DFT results

Ga2AlP2Sb [Cm, #8], (010)-oriented surface, 4.0 Å film by PBEsol+D3(BJ) => ionization potential 5.5 eV
Mg2C3 [C2/m, #12], (010)-oriented surface, 9.3 Å film by PBEsol => ionization potential 4.3 eV
MoSSe [Pmma, #51], ultrathin sheet, 2 layers by HSE06+D3 => ionization potential 5.8 eV
CaMgP2Se6, neutral vacant selenium site in a sheet, 30-atom cell by AM05 (remark: doubtful) => ionization potential 6.2 eV
AcPtI, substitutional bromine on the iodine site in a sheet, 25% Br by rMGGAC (remark: doubtful) => ionization potential 4.7 eV
Cd3Zn2SeTe4 [I-4m2, #119], (100)-oriented surface, 4.4 Å film by LDA => ionization potential 5.5 eV
Pb5HgTe6 [C2/m], (010) surface, 6.8 Å film by HSE06 => ionization potential 4.5 eV
CdSe [Pmmn, #59], (100)-oriented surface, 6.5 Å film by HISS => ionization potential 6.6 eV [measured: CdSe (phase not stated): ionisation energy 6.62 eV (photothreshold)]